Simulation summary

formula; case; theory; remark; result
regular aluminum-oxygen bond near the interface of amorphous Al2O3 on amorphous In3GaZn2O8; 2.8 Å into the amorphous Al2O3 from interface 2, total charge 0, reaction: Al-O + H2 → Al-H + H-O; r2SCAN; "one path at one site in one model; the products have a lower arrangement; not checked against measurements"; relative energy of the final state (zero: separated neutral site and H2 gas molecule) 1.93 eV
Si dangling bond (three O back bonds) near the interface of SiO2 with the polar faces of 4H-SiC; 4.6 Å into the amorphous SiO2 from interface 1, the Si face (0001) of 4H-SiC against SiO2; r2SCAN; "one site in one model; one charge is only metastable; the same calculation in HSE06 missed its lab check"; ε(0/-1) − E_VBM, 4H-SiC 2.72 eV